{"formula": "Np3InRb3S8", "sg": "R-3m", "xc": "r2SCAN+rVV10", "principal EFG component Vzz at the Rb site [×10²¹ V/m²]": -6.32, "EFG asymmetry parameter η at the Rb site": 0.51, "Rb NQCC (absolute value) [MHz]": 20.4, "highest Rb NQR frequency [MHz]": 10.6, "principal EFG component Vzz at the In site [×10²¹ V/m²]": 0.18, "EFG asymmetry parameter η at the In site": 0.00}
{"formula": "Np2O2Se", "sg": "P-3m1", "xc": "r2SCAN", "mh* (ab plane) [m_e]": 5.2, "mh* (∥ c) [m_e]": 9.7}
{"formula": "HgNa3K3F8", "sg": "R-3m", "xc": "r2SCAN", "V/N [A^3/atom]": 16.4}
{"formula": "C3H14F2N2O13S2U2", "sg": "P21", "xc": "r2SCAN+rVV10", "N 2p orbital occupancy per atom": 4.0, "centroid of the occupied N 2p PDOS (E_VBM = 0) [eV]": -6.41, "H 1s orbital occupancy per atom": 0.6, "centroid of the occupied H 1s PDOS (E_VBM = 0) [eV]": -5.21, "U 6d orbital occupancy per atom": 1.6, "centroid of the occupied U 6d PDOS (E_VBM = 0) [eV]": -3.42}
{"formula": "Ir4CaSi2", "sg": "P42/mnm", "xc": "r2SCAN", "Ca 3d contribution to N(EF) in states per eV per Ca atom": 0.11, "Ir 5d contribution to N(EF) in states per eV per Ir atom": 0.74, "Si 3p contribution to N(EF) in states per eV per Si atom": 0.14}
{"formula": "AlNaTeS", "sg": "Cc", "xc": "r2SCAN+rVV10 shifted to the HSE06 gap", "direct absorption edge (α = 1 μm⁻¹) [eV]": 3.89, "theoretical energy difference ΔE (absorption onset minus band gap) [eV]": 0.23, "direct absorption edge (α = 10 μm⁻¹) [eV]": 4.25, "linear absorption coefficient (direct transitions, 589 nm) [per μm]": 0.00, "ideal solar conversion efficiency of a 0.5 micron thick PV cell without phonon-assisted absorption [%]": 0.2}
{"formula": "CdHgGeSe4", "sg": "I-4", "xc": "r2SCAN+rVV10", "conduction-band effective mass parallel to the ab plane [m_e]": 0.13, "effective electron mass in the c direction [m_e]": 0.14}
{"formula": "ordered NiPdSn0.5Si0.5", "sg": "P4mm", "xc": "r2SCAN", "width of the hyperbolic frequency range [eV]": 0.00, "mean interband ε″ (800–2500 nm)": 38}